HfZr2MoN4 in P3m1, trigonal, niobium substitutional on hafnium, 1 in 4; GAM; DOS near EF (about ±0.4 eV): 0.500 states/eV per atom
ordered YGa0.75Al0.25 in Pmm2, orthorhombic; r2SCAN+SOC; DOS near EF (about ±0.4 eV): 0.709 states/eV per atom
pyrite-type IrO2, fluorine substitutional on oxygen, 1 in 16; GGA-PBEsol; DOS near EF (about ±0.4 eV): 0.587 states/eV per atom
AuCu I, germanium substitutional on gold, 25% Ge; MVS; DOS near EF (about ±0.4 eV): 0.287 states/eV per atom
Zr2TaSnSe8 in Pm, monoclinic; rVV10; DOS near EF (about ±0.4 eV): 0.291 states/eV per atom
Pt5NiAs in Pmmm; optPBE-vdW; DOS near EF (about ±0.4 eV): 1.107 states/eV per atom; maximum spin magnetic moment on a single atom: 0.647 Bohr magnetons
ordered ScTe0.5Se0.5 in R3m, rhombohedral; GGA-PBEsol; DOS near EF (about ±0.4 eV): 0.421 states/eV per atom; GH: 48.35 GPa; E_Hill: 121.1 GPa; elastic stiffness constant C11: 131.7 GPa; elastic stiffness constant C12: 43.41 GPa; elastic stiffness constant C13: 60.64 GPa
ordered Hf0.5Ti1.5AlC in P3m1, trigonal, magnesium substitutional on titanium (site 3 of 3), 1 in 12; r²SCAN; DOS near EF (about ±0.4 eV): 0.408 states/eV per atom
Ti5VC3N3 in Pm, monoclinic, neutral vacancy on the carbon sublattice (next to 5 Ti and 1 V), 24-atom cell; r²SCAN; DOS near EF (about ±0.4 eV): 0.419 states/eV per atom
Ba2Au4In3Sb in C222, Ga substituting for In (5-fold site), 1 in 9; r²SCAN; DOS near EF (about ±0.4 eV): 0.491 states/eV per atom
Ag7Al in P-1, neutral Ag vacancy (site 3 of 4), 24-atom cell; r²SCAN; DOS near EF (about ±0.4 eV): 0.272 states/eV per atom
SrPd2Ga5 in Immm, orthorhombic, sodium substitutional on strontium, 1 in 4; HSE; DOS near EF (about ±0.4 eV): 0.275 states/eV per atom
MnFe2Ge3 in Cmmm, orthorhombic, indium substitutional on germanium (site 2 of 2), 1 in 18; LDA; DOS near EF (about ±0.4 eV): 0.712 states/eV per atom; spin polarisation of the electronic states near the Fermi level: -29.46 %; net spin magnetic moment per cell: 31.38 Bohr magnetons; maximum spin magnetic moment on a single atom: 2.382 Bohr magnetons
Nb2Mo3S7Se3 in Cm, neutral Nb-on-Mo antisite (next to 3 S and 3 Se), 45-atom cell; optB88-vdW (remark: doubtful: the average over energy may be far from the value at the Fermi level itself, and can even change the other way); DOS near EF (about ±0.4 eV): 0.373 states/eV per atom
Al4N2PSb in Amm2, orthorhombic; r²SCAN; DOS near EF (about ±0.4 eV): 0.171 states/eV per atom
TiMo2NbSe8 in Pmm2, orthorhombic, tellurium substitutional on selenium (next to 1 Mo and 2 Ti), 1 in 16; optB86b-vdW; DOS near EF (about ±0.4 eV): 0.638 states/eV per atom
La2Pt4Al3Si in P-4m2, tetragonal, neutral platinum self-interstitial, 30-atom cell; HSE; DOS near EF (about ±0.4 eV): 0.433 states/eV per atom
HfTiMoCu in P4mm, tetragonal, neutral vacancy on the molybdenum sublattice, 32-atom cell; r²SCAN; DOS near EF (about ±0.4 eV): 0.918 states/eV per atom
TiCr3C2Si2 in P3m1, trigonal, chlorine substitutional on carbon (next to 3 Cr and 3 Ti), 1 in 8; r²SCAN (remark: doubtful); DOS near EF (about ±0.4 eV): 0.550 states/eV per atom; spin polarisation of the electronic states near the Fermi level: -1.05 %; net spin magnetic moment per cell: 8.713 Bohr magnetons; maximum spin magnetic moment on a single atom: 2.174 Bohr magnetons
Ca3Pd2In3Ge in P31m, trigonal, neutral calcium self-interstitial, 27-atom cell; HSE; DOS near EF (about ±0.4 eV): 0.343 states/eV per atom
ScTiCu4Al2 in P4/mmm, tetragonal; r²SCAN; DOS near EF (about ±0.4 eV): 0.300 states/eV per atom
Ti6V2CN3 in Cm, monoclinic, phosphorus substitutional on nitrogen (site 2 of 3), 16.7% P; HSE; DOS near EF (about ±0.4 eV): 0.413 states/eV per atom
YScPd in P31m, trigonal, indium substitutional on scandium, 1 in 9; r2SCAN+SOC; DOS near EF (about ±0.4 eV): 0.909 states/eV per atom
Ta2W5 in R-3m, rhombohedral, hafnium substitutional on tungsten (next to 4 Ta and 4 W), 1 in 20; AM05; DOS near EF (about ±0.4 eV): 0.501 states/eV per atom